First-principles data

Calculations on Ni(CO)2 on Si-terminated NiSi2(111) with optB88-vdW//rev-vdW-DF2 (remark: the same calculation in rev-vdW-DF2 missed its lab check) yield a formation energy ΔE_f with respect to solid nickel and gaseous CH4, H2O and H2 of 2.75 eV.
Calculations on gaseous AlF2(OCH3) with rev-vdW-DF2//r2SCAN+rVV10 (remark: only r2SCAN+rVV10 has a lab check's verdict) yield an E_dim per dimer (negative = bound) of -2.92 eV.
With r2SCAN+rVV10, we obtain for the reaction butanal → C4H7O* + H* (by C-H scission) on amorphous WO3 with 4.1 OH/nm² (model of the native oxide on W) (slab cell with a surface area of 1.46 nm²) (remark: not checked against measurements; one patch of a glass that a learned potential made) a ΔE_rxn (separated reactants → adsorbed products) of -0.39 eV.
With CCSD(T)//ωB97X-D3(BJ), we obtain for non-resonant production of the fragment ion pair Rh⁻ + C2H4⁺ by electron impact on gaseous Rh(C2H4) (remark: not checked against measurements; an atom's spin-orbit lowering may be too small) a thermochemical reaction threshold ΔE(0 K) of 11.12 eV.
Calculations on one H atom captured by the N monovacancy in zirconium nitride (ZrN) (Fm-3m, #225) with r²SCAN (remark: not checked against measurements) yield a log10 of the vacancy concentration per host atom required to trap 50% of the H at 100 °C of -26.9, a log10 of the vacancy concentration per host atom required to trap 50% of the H at 400 °C of -15.1 and a log10 of the vacancy concentration per host atom required to trap 50% of the H at 800 °C of -9.6.
Calculations on an O atom (in C8H8O2Ru; bonded to C, and to W of the surface; one of 2 alike) of reacted tricarbonyl(1,3-cyclohexadiene)ruthenium (split into C8H8O2Ru (on W) and CO (on W)) on adsorbate-free W (110) facet (surface coverage 0.88 nm⁻²) with r2SCAN on r2SCAN+rVV10 geometries (remark: other products may be lower) yield a ground-state Bader charge of O of -1.13 e, a Q_Bader of O (final state, incl. core-hole charge) of -0.75 e, a Bader electron gain ΔN of the adsorbate in response to core ionization (overestimates the transferred charge) of 0.83 and an initial-state O 1s CLS range over like atoms (max − min) of 0.10 eV.
Calculations on the 16-formula-unit anatase TiO2 cell containing 2 Y_Ti and 1 oxygen vacancy (V_O) (lowest-energy config. found, stress = 0, SG Pm, ideal anatase axes a ≤ b) with LDA (remark: not checked against measurements; the anatase cell is probably only metastable) yield a unit cell parameter a of 3.766 Å, a lattice parameter b of 3.776 Å, a lattice parameter c of 9.835 Å, a unit-cell volume per formula unit (V/Z) of 34.96 Å³ and a greatest deviation of any interaxial angle from 90° of 0.1 deg.
With r2SCAN+rVV10, we obtain for the reaction Si2H6(g) → Si2H5* + H* (dissociative adsorption) at the two atoms of one dimer (bare Ge and bare Ge) on chlorine-passivated (2×1) reconstruction of the germanium (001) surface, outside the reaction site (lateral cell area of 2.56 nm²) a R(Si-Ge) in the transition-state geometry, new bond of 2.91 Å, a R(H-Ge) in the transition-state geometry, new bond of 1.65 Å, a d(Si–H) at the TS (bond cleaved) of 1.82 Å and a lower bound on ν_imag at the transition state of 233 cm^-1.
With rev-vdW-DF2, we obtain for an ordered monolayer of the aminosilane C10H17NSi (O-H* + R-SiMe2(NMe2) → O-SiMe2R* + HNMe2, R = phenyl) on hydroxylated α-Al2O3(0001) (15.3 bridging OH/nm²) (areal density 3.41 nm⁻², 2-molecule supercell) (remark: this kind of calculation missed its lab check; such changes were mostly too negative; includes a rearrangement of the surface) a ΔWF upon coating (vacuum-level offset, band bending not included) of 1.03 eV.
Calculations on polar orthorhombic (Pca21) Hf0.5Zr0.5O2 with Al on 3.12% of the cation sites and F on 1.56% of the anion sites (stress-free, one quasi-random Zr16Hf15AlO63F cell, uniform polarization reversal with oxygen crossing the cation planes, through Pbcm) with PBEsol (remark: not checked against measurements) yield a transition-state energy for polarization switching, relative to the initial polar state of 144.1 meV per formula unit, an energy of the switched state referenced to the as-built state, dopants staying on the same sites of 0.8 meV per formula unit and a half the switched polarization along c of 69.0 μC/cm2.
With DD-PBE0, we obtain for O-site vacancy in amorphous quaternary In–Ga–Zn–O, In:Ga:Zn = 1:3:2 (168-atom model no. 3, E_F = E_CBM, chemical potential from ½O2) (remark: a learned potential made the glass; not checked against measurements) a ΔE_f of the most stable configuration among the sites, q = +2 of 4.03 eV and a ΔE_f of the most stable configuration among the sites, q = 0 of 2.49 eV.
With PBEsol ΔSCF on r2SCAN+rVV10 geometries, we obtain for a surface In atom (bonded to 4 O, and to O of the adsorbate; 1.4 Å below the adsorbate-free surface's top heavy atom) beside reacted CO2 (turned into CHO3 (with OH from the slab, on In and Zn)) on amorphous InGaZnO4 surface at a coverage of 6.9 OH per nm² (surface coverage 0.86 nm⁻²) (remark: its lab check passed, but had no case like this; one small patch, and a learned potential made the glass; the surface is metastable, as it has a lower form; its calibration, in a metal, may not carry over; other products may be lower) an E_B(In 3d5/2) (adsorbate-free surface E_vac = 0, calibrated to one experimental line) of 449.65 eV.
With r²SCAN, we obtain for a Zn atom (bonded to 4 O; 3.75 Å from the defect) at interstitial H (charge -1; as H on metal; nearest metals Ga at 1.5 Å, Ga at 2.3 Å, Zn at 2.5 Å, Zn at 3.0 Å and Ga at 3.1 Å) in amorphous In-Ga-Zn oxide (In:Ga:Zn = 1:1:4) (remark: not checked against measurements; a learned potential made the glass; usually not the lowest form at this charge; without the cell's charged background, about 0.2 eV higher per unit of positive charge; with the core hole its sign may differ) an initial-state contribution to the Zn 1s binding energy shift from the average over Zn atoms in the defect-free film of -0.13 eV and a ΔE_B(Zn 1s, initial state) with respect to the same site in the defect-free cell of 0.08 eV.
With r2SCAN+rVV10, we obtain for the removal of one surface atom as NH3(g) on HCl-exposed β-Si3N4(0001) with 6.0 NH2/nm² and 6.0 NH/nm², after 4.0 HCl/nm² had adsorbed (A = 1.50 nm² per surface cell) (remark: not checked against measurements; an upper bound) a minimum removal energy over the sites sampled, any ligands coming from the surface of 0.62 eV.
Calculations on a recoiling Si atom in Si (Fd-3m) (bonded to 4 Si, 144-atom cell at 0 K, kicked along [-0.6 1 -0.49], 18° from pointing at a bonded neighbour, on a line that passes 0.7 Å from the Si atom 2.2 Å ahead, one trajectory after a recoil of 14.3 eV) with HSE06 on r2SCAN geometries (remark: not checked against measurements) yield a trajectory's peak potential energy above that of the defect-free crystal of 12.12 eV.
With r2SCAN+rVV10, we obtain for a freestanding (011)-oriented ZrO2 thin film 8 cation layers thick, cut from the ferroelectric orthorhombic Pca2_1 phase (bulk P along [001], HF surface density of 3 per 38 Å² on each of the two faces) (remark: not checked against measurements) a layer-averaged cation Bader charge (cation layer 7, numbered from the positive face of the polarisation) of 2.69 e and a layer-averaged cation Bader charge (cation layer 8, numbered from the positive face of the polarisation) of 2.74 e.
Calculations on CaLiSn (P-6m2, #187) (after r2SCAN structural relaxation) with r2SCAN+SOC + Boltzmann transport with a constant relaxation time (remark: the same calculation in r2SCAN missed its lab check on Hall coefficients for a constant mean free path) yield a weak-field ordinary Hall coefficient at 295 K with the magnetic field along the a axis of 16.1 ×10⁻¹⁰ m³/C, an ordinary part of the weak-field Hall coefficient at 295 K for H//c (R_H < 0 if electron-like) of 15.6 ×10⁻¹⁰ m³/C and an ordinary ⟨R_H⟩ (295 K, B → 0, orientation average) of 15.9 ×10⁻¹⁰ m³/C.
With HSE06 + Boltzmann transport with a constant mean free path, we obtain for SrPtIn2 (Cmcm) (r2SCAN structure, axes a < c < b) (remark: not checked against measurements) a three-axis average of the transverse orbital MR at a field-mean free path product of 100 T nm of 2.0 %, a three-axis average of the transverse orbital MR at a field-mean free path product of 1000 T nm of 48 %, an orbital LMR at B × MFP = 100 T nm (mean of three axes) of 0.64 % and an orbital LMR at B × MFP = 1000 T nm (mean of three axes) of 15 %.
With ωB97M-V//ωB97X-D3(BJ), we obtain for the gas-phase dissociation BMe2(OiPr)⁺ → BMe2 + OiPr⁺ (rearranged) (remark: not checked against measurements) an energy change on dissociation at 0 K of 2.13 eV.
With RPBE, we obtain for the Σ27 (552)[1-10] symmetric tilt grain boundary in CsCl-type RhAl (remark: not checked against measurements) an E_GB of 1.436 J/m2.
Calculations on the reaction SiHCl3(g) → SiHCl2* + Cl* (dissociative adsorption) at the two atoms of one dimer (bare Si and bare Si) on otherwise H-covered Si(001)-2×1, with one Sb atom just under the site (2.36 nm² cell) with HSE06-D3(BJ)//r2SCAN+rVV10 (remark: r2SCAN+rVV10 missed its lab check on barriers; a lower path may exist) yield a transition-state energy relative to the adsorbed state of 0.29 eV, a ΔE‡ measured from the infinitely separated reactants of -0.28 eV, an E_a,rev of 1.34 eV and an E_a,overall (largest energy increase from any state to a later one) of 0.29 eV.
Calculations on the first intermediate in the aqueous cleavage of the Si-O bond of SiF3-OSi(OH)3 (a cluster model of SiO2) by HF with H3O⁺ (3 further explicit waters, etchant at 1 mol/L, its parts already together, associative path; at this point: adduct) with ωB97M-V/SMD//B3LYP-D4 yield a Si–O(leaving group) Wiberg bond index of 0.68, an IAO partial charge of the central Si of 2.06 e and a net atomic charge of the leaving O from IAO population analysis of -1.02 e.
Calculations on the reaction H2* + F* → HF* + H* on Mo(110) precovered with 8.0 O per nm² (1.12 nm² cell) with rev-vdW-DF2 (remark: this method missed its lab check on clean surfaces' barriers; it binds differently on the clean surface; the clean surface's value is doubtful) yield a change in apparent activation energy relative to the clean surface, both measured from the gas phase of 0.63 eV.
With HISS + one-dimensional multiphonon theory with HSE06 coupling, we obtain for Al(Si) in zircon-type hafnium silicate (net magnetization 1 μB (q = 0), 0 μB (q = -1)) (remark: the same atoms are lower as another defect; the carrier changes its orbital on the way; from an extrapolated curve; near or past the s-wave limit, so it only shows fast capture; such values missed their lab check badly, and real capture can be far faster) a direct NMP hole capture cross section, 300 K, charge state -1 of 2.7e-12 cm².
Calculations on Fe on Hf's site in HfZrO4 (Pc) (an ordered alloy, in its lowest form at each charge) with r²SCAN (remark: not checked against measurements) yield a relaxation volume ΔV_rel of the -2 charge state, Fermi energy at the valence band edge of 3.4 Å³ and a relaxation volume (charge state -2, electron reservoir at the CBM) of -0.8 Å³.
Calculations on P42/nmc tetragonal HfO2:(La,F), La on 3.12% of cation sites, F on 1.56% of anion sites (zero pressure, one Hf31LaO63F SQS) with HSE06 (remark: not checked against measurements; the tetragonal cell is distorted, and is tetragonal only on average) yield an ε_∞ (mean) of 4.37.
Calculations on H_i at the mixed-type threading dislocation (b = a+c) in gallium nitride (GaN) (P6_3mc, #186) (Burgers vector b = 1/3⟨11-23⟩, ξ ∥ [0001], glide plane (1-100), most stable core structure found, defect spacing of 10.4 Å along the dislocation line) with HSE06 on r2SCAN geometries (remark: not checked against measurements) yield a most stable charge state at the dislocation core with the Fermi level at mid-gap of 1 e, an equilibrium charge state q in the bulk for E_F = E_VBM + E_g/2 of 1 e, a charge transition level ε(+1/-1) at the dislocation core, relative to the bulk VBM of 2.20 eV and a charge transition level ε(+1/-1) in the bulk, relative to the VBM of 2.83 eV.
With ωB97M-V//ωB97X-D3(BJ), we obtain for the gas-phase dissociation SiMe2(OiPr)⁺ → SiMe(OiPr) + CH3⁺ (remark: not checked against measurements) an energy change on dissociation at 0 K of 6.13 eV.
With scalar-relativistic LDA, we obtain for an isolated I⁰–Pt⁰ atom pair (lowest electronic state found, classical scattering, repulsive part of the potential, vs. center-of-mass energy) (remark: not checked against measurements) a diffusion cross-section Q⁽¹⁾ at E = 100 eV of 5.65 Å², a diffusion cross-section Q⁽¹⁾ at E = 300 eV of 3.81 Å², a diffusion cross-section Q⁽¹⁾ at E = 1000 eV of 2.23 Å² and a diffusion cross-section Q⁽¹⁾ at E = 3000 eV of 1.26 Å².
With HSE06 ΔSCF on r2SCAN+rVV10 geometries, we obtain for a Cl atom (bonded to Si of the surface) of reacted Cl2 (split into Cl (on Ge) and Cl (on Si)) on hydrogen-passivated Si0.5Ge0.5(100)-2×1 surface (one H on each dimer atom) (surface coverage 0.82 nm⁻²) (remark: not checked against measurements; one random arrangement of the alloy; other products may be lower) a Cl 2p3/2 core-level shift with respect to Cl bound to another Cl in gaseous Cl2 of -4.11 eV.
With PBEsol, we obtain for tetragonal (P42/nmc) ZrO2 with Y on 6.25% of the cation sites and compensating vacancies on 1.56% of the O sites (clamped to the polar phase's (001) plane at -1% biaxial strain, in its own lowest orientation, one quasi-random Zr30Y2O63 cell) (remark: the same calculation in r2SCAN+rVV10 missed its lab check) a direction-averaged clamped-strain static permittivity of 42.1, a static ε^S_33 in the film frame, with the fourfold axis in the film plane of 54.1, a smallest principal static relative permittivity, strain-clamped of 21.8, an ε_2^S (static, ε_1^S ≤ ε_2^S ≤ ε_3^S, principal values) of 48.5 and a greatest principal value of the static relative permittivity tensor at zero strain change of 55.8.
Calculations on F2 adsorbed on the clean Rh(111) surface (coverage 1.01 per nm², reacted: split into 2 × F (on Rh), 1 F-F bond opened) with r2SCAN+rVV10 yield a nonlocal vdW term of the adsorption energy of -0.18 eV.